DFT results

Task: estimate the DFT-r2SCAN result for Ti$_3$Mg$_2$N$_2$ (P6$_3$/mmc).
Answer: highest vibration at Γ, without the longitudinal shift 568 cm⁻¹